Calculated properties

| compound | symmetry | system | theory | remark | result |
|---|---|---|---|---|---|
| orthorhombic chromous iodide | - | 2D slab, number of layers: 4 | r²SCAN+rVV10 | - | net magnetization 1.33 Bohr magnetons per atom |
| B2NP (11-20) | P3m1, #156 | 7.2 Å thick film | PET-MAD-S 1.6 (machine-learned potential) | - | specific surface energy 0.12 J/m^2 |
| TiTaSi4 | - | (110) film, about 8 Å thick (on the ordered crystal's own axes), with Al for the outermost Si | GGA-PBE | - | density of electronic states g(E) within roughly 0.2 eV on either side of the Fermi level 0.500 states/eV per atom |
| GaAl2Sb3 | - | (11-20)-cut slab, ≈9-Å-thick layer, film plane {110} in the underlying cubic frame | HSE06@PBE | - | computed min. direct gap 1.658 eV |
| delafossite copper indium oxide | R-3m, #166 | neutral copper vacancy, 28-atom host supercell | GGA-PBEsol | - | average nearest-neighbor outward relaxation at the defect site 0.010 Å; max. displacement of host atoms 0.097 Å |
| HfZrSe2Te2 | P3m1, #156 | neutral hydrogen interstitial, vs. pure elements, 24 atoms/cell | GGA-PBEsol | doubtful: it includes the strain energy of another functional's geometry | energy of formation 0.65 eV |
| Cu6ZnGe | P-6m2, #187 | neutral copper vacancy (site 2 of 2), 24-atom host supercell | GGA-PBEsol | - | density of electronic states g(E) within roughly 0.4 eV on either side of the Fermi level 0.320 states/eV per atom |
| TiO2(B) | C2/m | N substituting for O (site 3 of 4), 12.5% N | GGA-PBE | - | lattice constant a 12.29 Å; length of lattice vector b 3.744 Å; c-axis lattice parameter 6.723 Å; average bond length at the dopant site (2 nearest neighbors) 1.888 Å; relative change in volume per atom 1.720 % |